ordered In₀.₅Al₀.₅As₀.₅P₀.₅ (space group #156), (11-20) face, t_film = 4.1 Å by r²SCAN => surface energy 0.6 J/m²
ordered Zr₀.₅Ti₀.₅Si (space group #31), (100) face, t_film = 5.6 Å by PET-OMat-S (machine-learned potential) => surface energy 1.8 J/m²
beta-Si3N4 (space group P63/m), (0001) surface, 5.9 Å film by PBE+D3(BJ) (remark: doubtful: it includes the strain energy of another functional's geometry) => surface energy 2.9 J/m²; vs experiment: Si3N4 (phase not stated): mean surface energy = 1.8 J/m² (clean powder surface)
AgGaSeTe (space group Cm), (010) surface, 5.9 Å film by r2SCAN+rVV10 (remark: doubtful: it includes the strain energy of another functional's geometry) => surface energy 0.7 J/m²
α-alane, (11-20) face, t_film = 6.6 Å by r²SCAN (remark: doubtful: it includes the strain energy of another functional's geometry) => surface energy 0.7 J/m²
fcc platinum, (110) face, t_film = 4.2 Å by GGA-PBE (remark: doubtful: it includes the strain energy of another functional's geometry) => surface energy 1.9 J/m²; vs experiment: Pt (Fm-3m): mean surface energy = 2.28 J/m² (at the melting point)
CuPt-ordered InGaAs2 (space group R3m), (11-20) surface, 10.6 Å film by LDA => surface energy 0.7 J/m²
Ca2Au2Pb (space group P4/mbm), (100) surface, 11.9 Å film by WC (remark: doubtful: it includes the strain energy of another functional's geometry) => surface energy 0.9 J/m²
hcp cadmium, (0001) face, t_film = 7.9 Å by SevenNet-0 (machine-learned potential) => surface energy 0.3 J/m²; vs experiment: Cd (phase not stated): mean surface energy = 0.675 J/m² (563 to 573 K)
ordered Cd₀.₆Zn₀.₄Se₀.₈Te₀.₂ (space group #8), (010) face, t_film = 4.3 Å by GGA-PBE => surface energy 0.2 J/m²
C14 MgZn₂, (10-10) face, t_film = 13.4 Å by LDA (remark: doubtful: it includes the strain energy of another functional's geometry) => surface energy 1.3 J/m²
Ta3Ge4Si2 (space group C2), (001) surface, 13.4 Å film by PET-OMat-S (machine-learned potential) => surface energy 1.7 J/m²
β-Sn3N4 (space group P63/m), (0001) surface, 5.2 Å film by GGA-PBE (remark: doubtful: it includes the strain energy of another functional's geometry) => surface energy 1.5 J/m²
zinc tin nitride (ZnSnN₂) (space group #187), (11-20) face, t_film = 3.6 Å by GGA-PBEsol => surface energy 1.1 J/m²
MgCdZnO₃ (space group #11), (100) face, t_film = 5.5 Å by GGA-PBEsol => surface energy 1.7 J/m²
NiAgCu₂ (space group #164), (10-10) face, t_film = 4.6 Å by EAM (force field) => surface energy 1.3 J/m²
FeB-type TiSi (space group Pnma), (001) surface, 9.9 Å film by MACE-MPA-0 (machine-learned potential) => surface energy 2.4 J/m²
CdO (space group F-43m), (110) surface, 9.0 Å film by LDA (remark: doubtful: it includes the strain energy of another functional's geometry) => surface energy 1.1 J/m²; vs experiment: CdO (Fm-3m): mean surface energy = 0.5 J/m² (rough surface enthalpy from heat of dissolution of powder, heat of solution calorimetry)
In2GaP3 (space group I-4m2), (100) surface, 6.1 Å film by PBE+D3(BJ) (remark: doubtful: it includes the strain energy of another functional's geometry) => surface energy 0.9 J/m²
pyrite-type palladium diselenide, (111) face, t_film = 3.7 Å by GGA-PBE => surface energy 0.4 J/m²
Ga4AlP5 (space group Imm2), (100) surface, 3.9 Å film by GGA-PBEsol (remark: doubtful: it includes the strain energy of another functional's geometry) => surface energy 0.7 J/m²
PdPtSbBi (space group #156), (11-20) face, t_film = 6.3 Å by GGA-PBEsol => surface energy 0.9 J/m²
TaW2C3 (space group P-6m2), (11-20) surface, 8.8 Å film by GGA-PBE (remark: doubtful: it includes the strain energy of another functional's geometry) => surface energy 3.5 J/m²
MnP-type palladium monosilicide, (001) face, t_film = 9.2 Å by PET-OMat-S (machine-learned potential) => surface energy 1.3 J/m²